BEEF-vdW on rescaled rev-vdW-DF2 geometries predicts that the Mo/Si-terminated tetragonal MoSi2(110) surface with one top-plane Si atom replaced by Zr (remark: the same calculation in rev-vdW-DF2 missed its lab check on pure metals) has an E_sub (Zr replacing Si, solid Zr and Si as references) of -0.09 eV and an E_seg (vs. equivalent site 4.5 Å deep, negative when this site is preferred) of -2.02 eV.
r²SCAN predicts that Be replacing Si adjacent to O replacing C (Be_Si–O_C) in 4H-carborundum [P63mc] (4H polytype, charge 0, on the C site with 4 Si at 1.88 to 1.90 Å and the Si site with 4 C at 1.88 to 1.89 Å, atom: Be with 3 C at 1.79 to 1.80 Å, part of the defect) has a ground-state Bader charge of Be of 1.64 e.
ωB97M-V/C-PCM//B3LYP-D4 predicts that the Ti–O cleavage reaction TiF3–OSi(OH)3 + HF + H3O⁺ in water (titanium silicate cluster model) (3 further explicit waters, etchant at 1 mol/L, its parts already together, a path on which the metal first binds the new group) (remark: this method missed its lab check; the change with temperature is unreliable; the metal has fewer neighbors than in many solids, so may react far more easily than its film; the metal may hold too few waters; ωB97M-V's barriers on metals are below measured ones; forms with a further bridge, which can be much lower, were left out) has a log10(k_Eyring/s⁻¹) per bond at 80 °C with 1 mol/L pre-associated etchant of 7.0.
r2SCAN+rVV10//rev-vdW-DF2 predicts that CH3CCHCCH2_ads → CH3CCHCCH_ads + H_ads on aluminum-terminated Ni2Al3(10-11) (remark: the same calculation in rev-vdW-DF2 missed its lab check) has an activation energy from the adsorbed reactant of 1.12 eV.
r2SCAN with semicore states gives an In atom (bonded to 6 O at 2.13 to 2.29 Å) in amorphous phase of In-Ga-Zn-O with 2:3:1 cation stoichiometry (defect-free, quenched sample 6) (remark: such values missed their lab check, which had only other elements; a learned potential made the glass) a nuclear quadrupole interaction constant C_Q(¹¹⁵In) of 109 MHz.
RPBE on rescaled r2SCAN geometries predicts that a B interstitial (B_i) in ScAl [Pm-3m] (under 1 bar each of B2H6 and H2, if no compound forms) (remark: not checked against measurements) has a log10 of the boron solubility (atoms per host atom) at 100 °C of -5.9.
r2SCAN+rVV10 gives a bilayer of SnSSe (S-Sn-Se from the bottom) on GaSe with its upper layer shifted 7/12 of the cell's long diagonal from AbbA AcB stacking (sites lettered from the bottom, anions in capitals, strained to a common lattice, AbbA BaC is at 1/3) (remark: not checked against measurements) a ΔE vs. AbbA BaC stacking of 7.79 meV per unit cell, an interlayer spacing d (between the facing atomic planes) of 3.204 angstrom and an electrostatic potential offset between vacuum plateaus (top minus bottom) of 223.2 mV.
HSE06 gives B replacing Ga adjacent to Fe replacing Ga (B_Ga–Fe_Ga) in wurtzite gallium mononitride (net spin 5 μB at charge 0 and 4 μB at charge -1) an offset ΔQ of the potential energy curve minima for charge states 0 and -1 of 1.00 amu^½ Å and a largest atomic displacement between the 0 and -1 charge states of 0.09 angstrom.